Computed values

Q: What does r²SCAN + SOC give for n-type carriers in ZnBa₂O₃ (C2/c, No. 15)?
A: The thermopower at 300 K for a doping level of 1e+18 cm⁻³ is -371 μV/K, the thermopower at 300 K for a doping level of 1e+19 cm⁻³ is -184 μV/K, the thermopower at 300 K for a doping level of 1e+20 cm⁻³ is -63 μV/K and the thermopower at 300 K for a doping level of 1e+21 cm⁻³ is -39 μV/K.

Task: estimate the r²SCAN + SOC result for holes in rhombohedral perovskite AlLaO₃.
Answer: thermopower at 300 K for a doping level of 1e+18 cm⁻³ 739 μV/K, thermopower at 300 K for a doping level of 1e+19 cm⁻³ 541 μV/K, thermopower at 300 K for a doping level of 1e+20 cm⁻³ 345 μV/K and thermopower at 300 K for a doping level of 1e+21 cm⁻³ 167 μV/K

Task: estimate the r²SCAN + SOC result for holes in Mo₂AgYO₈ (C2/m, No. 12).
Answer: thermopower at 300 K for a doping level of 1e+18 cm⁻³ 689 μV/K, thermopower at 300 K for a doping level of 1e+19 cm⁻³ 491 μV/K, thermopower at 300 K for a doping level of 1e+20 cm⁻³ 293 μV/K and thermopower at 300 K for a doping level of 1e+21 cm⁻³ 99 μV/K

Task: estimate the HSE06 + SOC result for holes in Ca₃N₂ (C2/m, No. 12).
Answer: thermopower at 300 K for a doping level of 1e+18 cm⁻³ 595 μV/K, thermopower at 300 K for a doping level of 1e+19 cm⁻³ 398 μV/K, thermopower at 300 K for a doping level of 1e+20 cm⁻³ 208 μV/K and thermopower at 300 K for a doping level of 1e+21 cm⁻³ 49 μV/K

Task: estimate the HSE06 + SOC result for electrons in Sr2SnTe3 (Immm).
Answer: thermopower at 300 K for a doping level of 1e+18 cm⁻³ -487 μV/K, thermopower at 300 K for a doping level of 1e+19 cm⁻³ -291 μV/K, thermopower at 300 K for a doping level of 1e+20 cm⁻³ -110 μV/K and thermopower at 300 K for a doping level of 1e+21 cm⁻³ -23 μV/K

Task: estimate the r²SCAN + SOC result for holes in Ba₃GeS₅ (Pnma, No. 62).
Answer: thermopower at 300 K for a doping level of 1e+18 cm⁻³ 632 μV/K, thermopower at 300 K for a doping level of 1e+19 cm⁻³ 435 μV/K, thermopower at 300 K for a doping level of 1e+20 cm⁻³ 250 μV/K and thermopower at 300 K for a doping level of 1e+21 cm⁻³ 98 μV/K

Q: What does HSE06 + SOC give for n-type carriers in CaRb₂H₄ (I4/mmm, No. 139)?
A: The thermopower at 300 K for a doping level of 1e+18 cm⁻³ is -605 μV/K, the thermopower at 300 K for a doping level of 1e+19 cm⁻³ is -407 μV/K, the thermopower at 300 K for a doping level of 1e+20 cm⁻³ is -209 μV/K and the thermopower at 300 K for a doping level of 1e+21 cm⁻³ is -44 μV/K.

Q: What does r²SCAN + SOC give for n-type carriers in BiIrP (P2₁/c, No. 14) (remark: The undoped crystal's own electrons and holes change the coefficient by 10 μV/K or more up to 10¹⁸ per cm³ at 300 K, up to 10¹⁹ at 600 K and up to 10²⁰ at 900 K, and the second set's often at heavier doping and lower temperature too. Those values, of which some even have their sign reversed, hang on the gap, and on giving electrons and holes the same relaxation time. r2SCAN usually makes a gap too narrow. HSE06 gives these bands a gap of 0.44 eV)?
A: The thermopower at 300 K for a doping level of 1e+18 cm⁻³ is -390 μV/K, the thermopower at 300 K for a doping level of 1e+19 cm⁻³ is -296 μV/K, the thermopower at 300 K for a doping level of 1e+20 cm⁻³ is -112 μV/K and the thermopower at 300 K for a doping level of 1e+21 cm⁻³ is -39 μV/K.

Task: estimate the r²SCAN + SOC result for n-type carriers in B2 FeSi (remark: The undoped crystal's own electrons and holes change the coefficient by 10 μV/K or more up to 10²¹ per cm³ at 300 K, up to 10²¹ at 600 K and up to 10²¹ at 900 K, and the second set's often at heavier doping and lower temperature too. Those values, of which some even have their sign reversed, hang on the overlap, and on giving electrons and holes the same relaxation time).
Answer: thermopower at 300 K for a doping level of 1e+18 cm⁻³ 17 μV/K, thermopower at 300 K for a doping level of 1e+19 cm⁻³ 17 μV/K, thermopower at 300 K for a doping level of 1e+20 cm⁻³ 14 μV/K and thermopower at 300 K for a doping level of 1e+21 cm⁻³ -18 μV/K

Task: estimate the r²SCAN + SOC result for holes in BaCaTe2 (R-3m).
Answer: thermopower at 300 K for a doping level of 1e+18 cm⁻³ 427 μV/K, thermopower at 300 K for a doping level of 1e+19 cm⁻³ 244 μV/K, thermopower at 300 K for a doping level of 1e+20 cm⁻³ 104 μV/K and thermopower at 300 K for a doping level of 1e+21 cm⁻³ 30 μV/K

Task: estimate the r²SCAN + SOC result for holes in Sn₄TiO₁₀ (P1̄, No. 2).
Answer: thermopower at 300 K for a doping level of 1e+18 cm⁻³ 550 μV/K, thermopower at 300 K for a doping level of 1e+19 cm⁻³ 353 μV/K, thermopower at 300 K for a doping level of 1e+20 cm⁻³ 166 μV/K and thermopower at 300 K for a doping level of 1e+21 cm⁻³ 55 μV/K

Q: What does r²SCAN + SOC give for electrons in BaAl2(P2O7)2 (P-1)?
A: The thermopower at 300 K for a doping level of 1e+18 cm⁻³ is -438 μV/K, the thermopower at 300 K for a doping level of 1e+19 cm⁻³ is -245 μV/K, the thermopower at 300 K for a doping level of 1e+20 cm⁻³ is -87 μV/K and the thermopower at 300 K for a doping level of 1e+21 cm⁻³ is -15 μV/K.

Q: What does r²SCAN + SOC give for n-type carriers in RhGaF₆ (R3̄, No. 148)?
A: The thermopower at 300 K for a doping level of 1e+18 cm⁻³ is -722 μV/K, the thermopower at 300 K for a doping level of 1e+19 cm⁻³ is -524 μV/K, the thermopower at 300 K for a doping level of 1e+20 cm⁻³ is -327 μV/K and the thermopower at 300 K for a doping level of 1e+21 cm⁻³ is -144 μV/K.

Task: estimate the HSE06 + SOC result for holes in ordered BaTe₀.₅Se₂.₅ (Cm, No. 8).
Answer: thermopower at 300 K for a doping level of 1e+18 cm⁻³ 482 μV/K, thermopower at 300 K for a doping level of 1e+19 cm⁻³ 291 μV/K, thermopower at 300 K for a doping level of 1e+20 cm⁻³ 134 μV/K and thermopower at 300 K for a doping level of 1e+21 cm⁻³ 41 μV/K

Task: estimate the r²SCAN + SOC result for electrons in Ag2SiSe3 (Cc).
Answer: thermopower at 300 K for a doping level of 1e+18 cm⁻³ -304 μV/K, thermopower at 300 K for a doping level of 1e+19 cm⁻³ -129 μV/K and thermopower at 300 K for a doping level of 1e+20 cm⁻³ -34 μV/K

Q: What does HSE06 + SOC give for n-type carriers in MoSeS (P3̄m1, No. 164)?
A: The thermopower at 300 K for a doping level of 1e+18 cm⁻³ is -647 μV/K, the thermopower at 300 K for a doping level of 1e+19 cm⁻³ is -449 μV/K, the thermopower at 300 K for a doping level of 1e+20 cm⁻³ is -257 μV/K and the thermopower at 300 K for a doping level of 1e+21 cm⁻³ is -93 μV/K.

Q: What does r²SCAN + SOC give for n-type carriers in PaOBr₃ (C2/m, No. 12) (remark: The electrons are so heavy that they may hop rather than move in bands, which the calculation assumes)?
A: The thermopower at 300 K for a doping level of 1e+18 cm⁻³ is -811 μV/K, the thermopower at 300 K for a doping level of 1e+19 cm⁻³ is -612 μV/K, the thermopower at 300 K for a doping level of 1e+20 cm⁻³ is -413 μV/K and the thermopower at 300 K for a doping level of 1e+21 cm⁻³ is -205 μV/K.

Q: What does HSE06 + SOC give for holes in ZnMo2O7 (P21)?
A: The thermopower at 300 K for a doping level of 1e+18 cm⁻³ is 717 μV/K, the thermopower at 300 K for a doping level of 1e+19 cm⁻³ is 519 μV/K, the thermopower at 300 K for a doping level of 1e+20 cm⁻³ is 323 μV/K and the thermopower at 300 K for a doping level of 1e+21 cm⁻³ is 149 μV/K.

Q: What does HSE06 + SOC give for holes in TaO2 (I41/a) (remark: The holes are so heavy that they may hop rather than move in bands, which the calculation assumes)?
A: The thermopower at 300 K for a doping level of 1e+18 cm⁻³ is 671 μV/K, the thermopower at 300 K for a doping level of 1e+19 cm⁻³ is 473 μV/K, the thermopower at 300 K for a doping level of 1e+20 cm⁻³ is 277 μV/K and the thermopower at 300 K for a doping level of 1e+21 cm⁻³ is 114 μV/K.

Task: estimate the r²SCAN + SOC result for n-type carriers in PdBa₂O₃ (Immm, No. 71) (remark: The undoped crystal's own electrons and holes change the coefficient by 10 μV/K or more up to 10¹⁸ per cm³ at 300 K, up to 10¹⁹ at 600 K and up to 10²⁰ at 900 K, and the second set's often at heavier doping and lower temperature too. Those values hang on the gap, and on giving electrons and holes the same relaxation time. r2SCAN usually makes a gap too narrow. HSE06 gives these bands a gap of 1.70 eV).
Answer: thermopower at 300 K for a doping level of 1e+18 cm⁻³ -505 μV/K, thermopower at 300 K for a doping level of 1e+19 cm⁻³ -332 μV/K, thermopower at 300 K for a doping level of 1e+20 cm⁻³ -155 μV/K and thermopower at 300 K for a doping level of 1e+21 cm⁻³ -46 μV/K

Task: estimate the HSE06 + SOC result for holes in Ca₃SrBa₂Te₆ (C2/m, No. 12).
Answer: thermopower at 300 K for a doping level of 1e+18 cm⁻³ 436 μV/K, thermopower at 300 K for a doping level of 1e+19 cm⁻³ 250 μV/K, thermopower at 300 K for a doping level of 1e+20 cm⁻³ 99 μV/K and thermopower at 300 K for a doping level of 1e+21 cm⁻³ 25 μV/K

Q: What does r²SCAN + SOC give for holes in Ga₂SrS₄ (Cccm, No. 66)?
A: The thermopower at 300 K for a doping level of 1e+18 cm⁻³ is 633 μV/K, the thermopower at 300 K for a doping level of 1e+19 cm⁻³ is 435 μV/K, the thermopower at 300 K for a doping level of 1e+20 cm⁻³ is 242 μV/K and the thermopower at 300 K for a doping level of 1e+21 cm⁻³ is 74 μV/K.

Q: What does r²SCAN + SOC give for n-type carriers in CdCu₂O₄ (I4₁/amd, No. 141) (remark: The undoped crystal's own electrons and holes change the coefficient by 10 μV/K or more up to 10¹⁸ per cm³ at 600 K and up to 10¹⁹ at 900 K, and the second set's often at heavier doping and lower temperature too. Those values hang on the gap, and on giving electrons and holes the same relaxation time. r2SCAN usually makes a gap too narrow. HSE06 gives these bands a gap of 2.40 eV)?
A: The thermopower at 300 K for a doping level of 1e+18 cm⁻³ is -682 μV/K, the thermopower at 300 K for a doping level of 1e+19 cm⁻³ is -483 μV/K, the thermopower at 300 K for a doping level of 1e+20 cm⁻³ is -285 μV/K and the thermopower at 300 K for a doping level of 1e+21 cm⁻³ is -99 μV/K.

Task: estimate the HSE06 + SOC result for holes in CaAl4O7 (C2/c) (remark: The holes are so heavy that they may hop rather than move in bands, which the calculation assumes).
Answer: thermopower at 300 K for a doping level of 1e+18 cm⁻³ 738 μV/K, thermopower at 300 K for a doping level of 1e+19 cm⁻³ 540 μV/K, thermopower at 300 K for a doping level of 1e+20 cm⁻³ 345 μV/K and thermopower at 300 K for a doping level of 1e+21 cm⁻³ 163 μV/K